Simulation summary

Sc4O5S (P-3m1) by r2SCAN meta-GGA → density 3.98 g/cm³, energy above competing phases 80 meV/atom, cohesive energy 6.84 eV/atom
Cu2ZnSiO4 (C2/c) by the study of doping limits (r2SCAN, against HSE06's band edges) → p-type doping limit above the valence-band top -0.37 eV, n-type doping limit below the conduction-band bottom 1.35 eV
Mg2MnNi2 (I4/mmm) by DFT (PBEsol) (remark: the magnetic order is undecided) → largest atomic moment 3.13 μB, magnetisation 0.00 T, size of the spin polarisation at Fermi level 0.0 %, lead of parallel spins over the best other order -1 meV per magnetic atom
zirconium nitride chloride (P4/nmm) by r2SCAN+D4 → net moment 0.00 μB per atom
gold deposited at 0.003 monolayers per second on the (100) surface of palladium held at 260 K and −2% strain by PBE hop and exchange barriers with kinetic Monte Carlo → atoms swapped into the seed 0.0 %
LaRh6GaGe3 (20-21) surface (P-6m2) by RPBE → adsorption energy of N by RPBE -0.43 eV, adsorption energy of O by RPBE -0.29 eV, adsorption energy of N less that of O by RPBE -0.13 eV
Sr4MgRe2O12 (P-1) by r2SCAN meta-GGA → calculated band gap 2.13 eV
Chevrel-phase HgMo6S8 by r2SCAN meta-GGA → energy of formation -0.74 eV per atom
MgHgO2 (R-3m) by r2SCAN+rVV10 → energy of formation -1.74 eV per atom
Sb in Ag at 430 °C and −1.5 GPa by PBEsol barriers and modes in the five-frequency model (remark: positive pressure is hydrostatic tension) → log10 of the solute's D in cm²/s -14.04
GaP, doped with 10^17.1 cm⁻³ Zn, grown at 1000 °C with anion share 0.55 and 10^−2 bar of hydrogen, annealed at 500 °C by r2SCAN (remark: in holes, at the solubility limit) → log10 of the doping limit per cm³ 20.37
YCuC (P42/mmc), (101) surface by r2SCAN meta-GGA → surface energy 1.62 J/m²
thorium oxyselenide (001) surface (P4/nmm) by PET-MAD → adsorption energy of whole H2O by a learned potential, which relaxed the structures -0.84 eV
4H-GaN drift region 15 µm thick with a doping level of 2 × 10¹⁵ cm⁻³ by DFT (PBEsol) → energy above the binaries 3.4 meV per atom
V2CP MAX phase by r2SCAN+rVV10 → density 5.49 g/cm³, energy above competing phases -30 meV/atom, cohesive energy 6.09 eV/atom, states at Fermi level 0.41 per eV per atom [measured: density = 5.38 g/cm³]
TiN: the TiN(001) surface with 2 O and 1 H added, and 1 N removed, structure 583fa9 by PBEsol → energy from the start -0.23 eV